First-principles data

The (100) surface plane of Ti2Nb3Ru5 (space group #12) (19.4 Å film) was studied in DFT-HSE06, where its calculated E_gap equals 0.00 eV.
Within HISS, HfTi2Si2 (space group P4/mbm) is found to have a calculated E_gap of 0.00 eV.